At the Meep, on r²SCAN level, Ni₆Dy₃CaP₆O₂ [Pmma] shows a wire-grid polarizer extinction ratio at 193 nm of 40.6 dB and a wire-grid polarizer transmittance at 193 nm of 28 %. According to r2SCAN, LiBO₂ [I4̄2d] has a maximum thickness-extensional electromechanical coupling k_t² of 1.0 %, a piezoelectric charge coefficient d_33 along the direction of its maximum of 2.3 pC/N, a largest e_33 over all crystal orientations of 0.52 C/m2, a largest transverse piezoelectric stress coefficient e31,f of a film clamped in plane of 1.22 C/m2, a maximum longitudinal piezoelectric voltage coefficient of 32.9 mV m/N and a max. harvester FoM e31,f²/ε of 17.1 GPa.